DFT results

RPBE-D3//r2SCAN+rVV10 predicts that SiH2I2 adsorbed on Si(111), with one H on each top Si atom (coverage 0.87 per nm², intact) (remark: not checked against measurements) has an adsorption energy (negative if bound) of -0.35 eV. rev-vdW-DF2 predicts that the SiH3I–TiSi2(131) adsorption system (Strukturbericht C54 substrate, Si/Ti termination, Miller indices in the a < b < c setting) (remark: this method missed its lab check; some starts fell apart, so it may be short-lived) has an adsorption energy E_ads (negative = bound) of -1.76 eV and a formation energy (gas-phase references: SiH4, HI, H2) of -2.41 eV. optB88-vdW//rev-vdW-DF2 gives adsorbed SiH3N(CH3)2 on Si-terminated Mo3Si(110) (remark: the same calculation in rev-vdW-DF2 missed its lab check) an adsorption energy E_ads (negative = bound) of -2.10 eV and an E_f (vs. CH4(g), NH3(g), SiH4(g), H2(g)) of -0.52 eV. optB88-vdW//rev-vdW-DF2 predicts that SiI3N(C(CH3)(NCH3))(CH3) adsorbed on Si-terminated NiSi2(111) (remark: the same calculation in rev-vdW-DF2 missed its lab check; a lower, chelated state may have been missed) has an adsorption energy E_ads (negative = bound) of -0.85 eV and an E_form relative to CH4, NH3, SiH4, HI and H2 gases of 0.85 eV. RPBE-D3//r2SCAN+rVV10 gives adsorption structure of ZrCl4 on bare, non-hydroxylated α-Al2O3(0001) (molecular adsorbate, areal density 0.73 nm⁻²) (remark: not checked against measurements) an adsorption energy (negative if bound) of -3.77 eV. optB88-vdW//rev-vdW-DF2 predicts that H2O adsorbed on Sc/Si-terminated ScSi(010) (axes c < a < b) (remark: the same calculation in rev-vdW-DF2 missed its lab check) has an adsorption energy E_ads (negative = bound) of -0.87 eV. rev-vdW-DF2//r2SCAN+rVV10 gives aniline adsorbed on chlorinated monoclinic HfO2(-111), with 2.3 terminal Cl and 6.9 bridging Cl per nm² (molecular adsorbate, areal density 0.76 nm⁻²) (remark: not checked against measurements) an adsorption energy (negative if bound) of -0.59 eV. RPA@PBEsol//r2SCAN+rVV10 predicts that HCl adsorbed on an amorphous SiO2 surface with 2.1 –OTMS and 2.1 OH per nm² (molecular adsorbate, areal density 0.69 nm⁻²) (remark: not checked against measurements; one small patch, and a learned potential made the glass; the surface is metastable, as it has a lower form) has an adsorption energy (negative if bound) of -0.27 eV. rev-vdW-DF2//r2SCAN+rVV10 gives 1,2,4-triazole adsorbed on bare α-MoO3(010) (coverage 0.77 per nm², intact) an adsorption energy (negative if bound) of -0.30 eV. rev-vdW-DF2 predicts that CH3CHCHC(CH3)O on the mixed cobalt/silicon-terminated CoSi (100) surface (remark: this method missed its lab check) has an adsorption energy E_ads (negative = bound) of -2.20 eV and a formation energy (gas-phase references: CH4, H2O, H2) of 3.20 eV. HSE06-D3//r2SCAN+rVV10 predicts that SiCl4/SrO-terminated tetragonal SrTiO3(001) (clean) (molecular adsorbate, areal density 0.83 nm⁻²) (remark: not checked against measurements; the real surface's reconstruction is left out; a bond of the surface opens) has an adsorption energy (negative if bound) of -3.73 eV. RPBE//rev-vdW-DF2 gives Ir(MeCp)(cod) adsorbed on Ir(211) (cod: 1,5-cyclooctadiene) (remark: the same calculation in rev-vdW-DF2 missed its lab check) an adsorption energy E_ads (negative = bound) of -1.13 eV and a ΔE_f (vs. Ir(s), CH4(g), H2(g)) of 15.72 eV. r2SCAN+rVV10 in VASP predicts that TiCl4 adsorbate on hydroxylated rutile SnO2(110) with surface densities of 4.7 nm⁻² terminal OH and 4.7 nm⁻² bridging OH (molecular adsorbate, areal density 0.78 nm⁻²) (remark: not checked against measurements; depends on the slab's thickness) has an adsorption energy (negative if bound) of -1.02 eV. r2SCAN+rVV10 gives NMe3 adsorbed on bare NiAl(110) (molecular adsorbate, areal density 1.08 nm⁻²) (remark: this method missed its lab check) an adsorption energy (negative if bound) of -1.11 eV. RPBE-D3//r2SCAN+rVV10 predicts that SiHMe3 adsorbed on fluorinated β-Ga2O3(010), with 2.9 terminal F and 8.7 bridging F per nm² (coverage 0.73 per nm², intact) (remark: not checked against measurements; the surface is metastable, as it has a lower form; at best metastable, as a reacted form is lower in r2SCAN+rVV10) has an adsorption energy (negative if bound) of -0.95 eV. r2SCAN+rVV10 predicts that HNEtMe adsorbed on bare Ru(0001) (molecular adsorbate, areal density 0.99 nm⁻²) (remark: this method missed its lab check) has an adsorption energy (negative if bound) of -1.63 eV. r2SCAN+rVV10//rev-vdW-DF2 predicts that N(CH3)3* on AlF-precovered Rh(111), 11.9 AlF nm⁻² (lateral cell area: 1.01 nm²) (remark: the same calculation in rev-vdW-DF2 missed its lab check on clean surfaces; the search may have missed a lower arrangement of the layer; the slab's lower magnetic state isn't used) has an adsorption energy E_ads (negative = bound) of -0.40 eV. RPBE//rev-vdW-DF2 gives the NO adsorbate on Mo(321) (remark: the same calculation in rev-vdW-DF2 missed its lab check; some starts fell apart, so it may be short-lived) an adsorption energy E_ads (negative = bound) of -2.92 eV and a formation energy (gas-phase references: NH3, H2O, H2) of 1.17 eV. vdW-DF2 predicts that HfCp(NMe2)3 adsorbed on W(110), with half a layer of O in threefold hollows (2×1) (molecular adsorbate, areal density 0.88 nm⁻²) (remark: not checked against measurements; at best metastable, as a reacted form is lower in r2SCAN+rVV10) has an adsorption energy (negative if bound) of -0.73 eV. RPBE//rev-vdW-DF2 gives the CH3C(NH)NH2 adsorbate on Co(0001) (remark: the same calculation in rev-vdW-DF2 missed its lab check) an adsorption energy E_ads (negative = bound) of -0.16 eV and a formation energy (gas-phase references: CH4, NH3, H2) of 3.03 eV. HSE06-D3//r2SCAN+rVV10 gives HF on β-Si3N4(0001) with 6.0 Si-H and 6.0 NH per nm² (molecular adsorbate, areal density 0.67 nm⁻²) (remark: not checked against measurements) an adsorption energy (negative if bound) of -0.43 eV. r2SCAN+rVV10//rev-vdW-DF2 gives Al(CH3)Br2 on the mixed aluminum/scandium-terminated Al3Sc (111) surface (remark: the same calculation in rev-vdW-DF2 missed its lab check; some starts fell apart, so it may be short-lived) an adsorption energy E_ads (negative = bound) of -1.97 eV and a formation energy referenced to solid Al and gas-phase HBr, CH4 and H2 of -3.52 eV. rev-vdW-DF2//r2SCAN+rVV10 predicts that Si2H6 on H-terminated Si0.5Ge0.5(100)-(2×1), with one H per dimer atom (molecular adsorbate, areal density 0.82 nm⁻²) (remark: not checked against measurements; one random arrangement of the alloy) has an adsorption energy (negative if bound) of -0.35 eV. optB88-vdW//rev-vdW-DF2 gives CpH* on TiN(100) (N/Ti termination) (remark: the same calculation in rev-vdW-DF2 missed its lab check) an adsorption energy E_ads (negative = bound) of -0.80 eV and a formation energy relative to CH4(g) and H2(g) of 5.17 eV. r2SCAN+rVV10 predicts that AlEt3 adsorbed on bare Ge(100), with buckled dimers (p(2×2)) (molecular adsorbate, areal density 0.78 nm⁻²) (remark: this method missed its lab check; counts from the monomer, though the vapour can be largely dimers; at best metastable, as a reacted form is lower in r2SCAN+rVV10) has an adsorption energy (negative if bound) of -1.34 eV. r2SCAN+rVV10 in VASP predicts that Ti(OiPr)4 adsorbed on bare monoclinic ZrO2(-111) (molecular adsorbate, areal density 0.56 nm⁻²) (remark: not checked against measurements; at best metastable, as a reacted form is lower in r2SCAN+rVV10) has an adsorption energy (negative if bound) of -3.76 eV. r2SCAN+rVV10 gives SiMe3Cl adsorbed on hydroxylated anatase TiO2(001), with 4.7 terminal OH per nm² (molecular adsorbate, areal density 0.78 nm⁻²) (remark: not checked against measurements; the real surface's reconstruction is left out) an adsorption energy (negative if bound) of -0.60 eV. RPBE//rev-vdW-DF2 predicts that Al(C2H5)3 adsorbed on Al-terminated θ-CuAl2(001) precovered with 1.1 acac per nm² (1.83 nm² cell, acac: acetylacetonate) (remark: the same calculation in rev-vdW-DF2 missed its lab check on clean surfaces; the surface itself rearranges; it may split as it lands) has an adsorption energy E_ads (negative = bound) of -0.02 eV. ωB97M-V//r2SCAN+rVV10 predicts that GaMe3 adsorbed on a free monolayer of MoS2, with one top S in 16 missing (molecular adsorbate, areal density 0.72 nm⁻²) (remark: not checked against measurements) has an adsorption energy (negative if bound) of -0.66 eV. optB88-vdW//rev-vdW-DF2 predicts that Ta(N(CH3)2)5 adsorbed on N-terminated ε-TaN(10-11) (remark: the same calculation in rev-vdW-DF2 missed its lab check; some starts fell apart, so it may be short-lived) has an adsorption energy E_ads (negative = bound) of -2.83 eV and a formation energy referenced to solid Ta and gas-phase CH4, NH3 and H2 of 5.20 eV.